Relaxed structures from a DFT study of atomic Cl adsorbed on Si-terminated Mo3Si(110) precovered with 14.8 N per nm²

They can include metastable forms and reference structures, such as a clean host or a free molecule. Learned potentials proposed many of the starting structures, and made any amorphous part.

A slab (ClMo48N20Si24), relaxed in rev-vdW-DF2 with the first 32 atoms held:
93
Lattice="11.9807 0 0 -3.9936 11.2955 0 0 0 22.5" pbc="T T F"
Si 5.99 0 6
Si 9.984 1.412 6
Si 1.997 2.824 6
Si 5.99 4.236 6
Si -1.997 5.648 6
Si 1.997 7.06 6
Si 5.99 8.472 6
Si -1.997 9.884 6
Mo 0.499 0.706 6.865
Mo 3.494 0.706 6.865
Mo -0.499 3.53 6.865
Mo 8.486 3.53 6.865
Mo 4.493 6.354 6.865
Mo 7.488 6.354 6.865
Mo 0.499 9.178 6.865
Mo 3.494 9.178 6.865
Mo 7.987 0.706 7.729
Mo 5.99 2.118 7.729
Mo 3.994 3.53 7.729
Mo 1.997 4.942 7.729
Mo 0 6.354 7.729
Mo -1.997 7.766 7.729
Mo 7.987 9.178 7.729
Mo 5.99 10.589 7.729
Mo 1.498 2.118 8.594
Mo 10.483 2.118 8.594
Mo 6.489 4.942 8.594
Mo 9.485 4.942 8.594
Mo 2.496 7.766 8.594
Mo 5.491 7.766 8.594
Mo -1.498 10.589 8.594
Mo 1.498 10.589 8.594
Si 3.941 9.903 9.268
Si 3.977 1.428 9.435
Si 8.017 2.774 9.412
Si -0.029 4.223 9.421
Si 8.015 7.034 9.358
Si 0.023 8.472 9.426
Si -3.989 11.292 9.359
Si 3.915 5.677 9.513
Mo 5.39 3.48 10.3
Mo 6.865 9.141 10.344
Mo 9.505 0.427 10.444
Mo 6.575 0.817 10.435
Mo 1.382 6.2 10.374
Mo -2.411 8.989 10.43
Mo 2.46 3.599 10.51
Mo -1.443 6.452 10.511
Mo 7.804 4.936 10.922
Mo 1.91 0.644 10.992
Mo -0.155 2.115 11.01
Mo 2.032 9.169 11.04
Mo 9.874 3.515 11.072
Mo 5.887 6.368 11.134
Mo 0.041 10.702 11.08
Mo 4.266 8.34 11.284
N 5.633 9.995 11.647
N 8.064 0.701 11.87
N 0.11 6.308 11.934
N 9.511 5.532 11.994
N 8.242 9.12 11.997
Mo 4.39 2.18 12.102
Mo 7.351 2.567 12.212
Mo 3.484 5.301 12.186
Mo 7.516 10.959 12.33
Mo -0.448 8.249 12.365
Mo 8.169 7.22 12.462
N 2.749 3.452 12.759
Si 1.614 2.15 12.882
N 1.397 0.409 13.244
N 0.07 2.859 13.215
N 9.304 3.138 13.24
N 5.238 5.906 13.214
Si 2.755 7.625 13.245
N 1.467 8.787 13.159
Si 1.717 10.541 13.232
N 4.254 0.163 13.271
Si 6.579 4.789 13.337
Mo 0.575 4.991 13.289
Si -1.273 10.604 13.264
Mo 4.606 10.755 13.268
N 6.017 3.114 13.456
Si 5.829 7.559 13.518
N 4.329 8.509 13.513
Si 9.435 4.863 13.629
N 10.31 0.445 13.713
N 2.24 6.028 13.71
N -1.402 8.958 13.76
Si 10.573 2.16 13.936
N 7.94 5.614 14.074
N -0.932 5.225 14.229
N 3.062 10.982 14.182
Cl 10.667 2.454 15.982

A slab (ClMo48N20Si24), relaxed in rev-vdW-DF2 with the first 32 atoms held:
93
Lattice="11.9807 0 0 -3.9936 11.2955 0 0 0 22.5" pbc="T T F"
Si 5.99 0 6
Si 9.984 1.412 6
Si 1.997 2.824 6
Si 5.99 4.236 6
Si -1.997 5.648 6
Si 1.997 7.06 6
Si 5.99 8.472 6
Si -1.997 9.884 6
Mo 0.499 0.706 6.865
Mo 3.494 0.706 6.865
Mo -0.499 3.53 6.865
Mo 8.486 3.53 6.865
Mo 4.493 6.354 6.865
Mo 7.488 6.354 6.865
Mo 0.499 9.178 6.865
Mo 3.494 9.178 6.865
Mo 7.987 0.706 7.729
Mo 5.99 2.118 7.729
Mo 3.994 3.53 7.729
Mo 1.997 4.942 7.729
Mo 0 6.354 7.729
Mo -1.997 7.766 7.729
Mo 7.987 9.178 7.729
Mo 5.99 10.589 7.729
Mo 1.498 2.118 8.594
Mo 10.483 2.118 8.594
Mo 6.489 4.942 8.594
Mo 9.485 4.942 8.594
Mo 2.496 7.766 8.594
Mo 5.491 7.766 8.594
Mo -1.498 10.589 8.594
Mo 1.498 10.589 8.594
Si 3.921 9.905 9.27
Si -0.001 0.049 9.41
Si 3.961 1.41 9.389
Si 7.993 2.77 9.41
Si -0.032 4.202 9.385
Si 3.941 5.683 9.424
Si 8.017 7.035 9.362
Si 0.019 8.499 9.401
Mo 1.33 6.235 10.278
Mo 6.899 9.164 10.333
Mo 9.441 0.422 10.415
Mo 5.309 3.426 10.361
Mo -2.393 8.996 10.439
Mo 6.515 0.814 10.462
Mo -1.457 6.468 10.473
Mo 2.382 3.666 10.598
Mo 7.81 4.903 10.918
Mo 1.949 0.65 11.004
Mo 2.042 9.132 11.049
Mo 9.932 3.461 11.071
Mo 5.938 6.408 11.114
Mo 0.034 10.693 11.096
Mo -0.102 2.171 11.173
Mo 4.306 8.377 11.283
N 5.64 10.008 11.615
N 8.032 0.671 11.873
N 3.994 3.62 11.933
N 9.526 5.497 11.946
N 0.092 6.376 11.861
Mo 3.55 5.537 12.015
N 8.233 9.154 11.98
Mo 7.408 2.57 12.187
Mo 7.469 10.994 12.329
N 1.199 3.268 12.419
Mo 8.235 7.234 12.444
Mo -0.484 8.245 12.367
Mo 4.701 1.973 12.638
Mo 0.73 5.099 13.111
N 1.384 0.42 13.153
N 9.301 3.095 13.24
N 5.321 5.9 13.211
N 1.445 8.742 13.186
Si -1.361 10.516 13.246
Si 1.687 10.48 13.225
Si 2.198 2.054 13.289
Si 2.819 7.694 13.283
Mo 4.541 10.675 13.27
N 4.191 0.046 13.374
Si 6.668 4.786 13.376
Si 10.604 1.96 13.515
Si 5.895 7.55 13.507
N 6.152 3.094 13.598
Si 9.533 4.819 13.593
N 4.398 8.52 13.567
N 2.359 6.071 13.652
N 10.176 0.277 13.786
N -1.492 8.881 13.767
N -0.801 5.084 14.093
N 8.052 5.611 14.065
N 3.004 10.954 14.189
Cl -0.305 2.342 15.283

A slab (Mo48N20Si24), relaxed in rev-vdW-DF2 with the first 32 atoms held:
92
Lattice="11.9807 0 0 -3.9936 11.2955 0 0 0 22.5" pbc="T T F"
Si 5.99 0 6
Si 9.984 1.412 6
Si 1.997 2.824 6
Si 5.99 4.236 6
Si -1.997 5.648 6
Si 1.997 7.06 6
Si 5.99 8.472 6
Si -1.997 9.884 6
Mo 0.499 0.706 6.865
Mo 3.494 0.706 6.865
Mo -0.499 3.53 6.865
Mo 8.486 3.53 6.865
Mo 4.493 6.354 6.865
Mo 7.488 6.354 6.865
Mo 0.499 9.178 6.865
Mo 3.494 9.178 6.865
Mo 7.987 0.706 7.729
Mo 5.99 2.118 7.729
Mo 3.994 3.53 7.729
Mo 1.997 4.942 7.729
Mo 0 6.354 7.729
Mo -1.997 7.766 7.729
Mo 7.987 9.178 7.729
Mo 5.99 10.589 7.729
Mo 1.498 2.118 8.594
Mo 10.483 2.118 8.594
Mo 6.489 4.942 8.594
Mo 9.485 4.942 8.594
Mo 2.496 7.766 8.594
Mo 5.491 7.766 8.594
Mo -1.498 10.589 8.594
Mo 1.498 10.589 8.594
Si 3.93 9.91 9.278
Si 0.004 0.044 9.412
Si 3.961 1.406 9.393
Si 7.98 2.762 9.404
Si -0.026 4.212 9.377
Si 3.936 5.681 9.424
Si 8.017 7.033 9.36
Si 0.018 8.497 9.402
Mo 1.321 6.244 10.293
Mo 6.891 9.164 10.331
Mo 5.311 3.419 10.36
Mo -2.396 8.987 10.438
Mo 9.459 0.431 10.454
Mo 6.523 0.789 10.48
Mo -1.451 6.469 10.475
Mo 2.386 3.659 10.588
Mo 7.79 4.9 10.917
Mo 1.951 0.642 11.027
Mo 9.904 3.496 11.02
Mo 2.046 9.122 11.049
Mo -0.085 2.178 11.126
Mo 5.924 6.409 11.117
Mo 0.033 10.682 11.094
Mo 4.32 8.391 11.305
N 5.669 10.01 11.654
N 8.041 0.663 11.917
N 3.993 3.617 11.928
N 9.531 5.483 11.946
N 0.074 6.37 11.889
Mo 3.55 5.534 12.013
N 8.24 9.104 11.984
Mo 7.373 2.567 12.178
Mo 7.543 10.941 12.326
N 1.218 3.255 12.402
Mo 8.229 7.194 12.446
Mo -0.482 8.246 12.38
Mo 4.709 1.973 12.637
Si 10.388 1.862 13.082
Mo 0.739 5.065 13.098
N 1.404 0.421 13.193
N 9.223 3.098 13.236
N 5.318 5.889 13.221
N 1.453 8.741 13.185
Si 1.715 10.481 13.214
Si 2.217 2.054 13.28
Si 2.817 7.68 13.288
Si -1.329 10.525 13.269
Mo 4.572 10.666 13.32
N 4.222 0.049 13.383
Si 6.668 4.777 13.388
Si 5.893 7.537 13.515
N 6.14 3.089 13.614
Si 9.546 4.795 13.595
N 4.397 8.511 13.58
N 2.354 6.055 13.656
N 10.24 0.307 13.826
N -1.468 8.891 13.786
N -0.783 4.947 14.114
N 8.064 5.592 14.07
N 3.025 10.927 14.213
